Calculated properties

According to binary-encounter-Bethe (BEB) theory on G0W0 levels//ωB97X-D3(BJ), gaseous NEt2 (name: diethylaminyl radical) (remark: not checked against measurements) has a total electron-impact ionization cross section at 70 eV of 14.0 Å², a total electron-impact ionization cross section at 100 eV of 13.6 Å², a total electron-impact ionization cross section at 200 eV of 10.8 Å², a total electron-impact ionization cross section at 500 eV of 6.32 Å² and a total electron-impact ionization cross section at 1000 eV of 3.83 Å².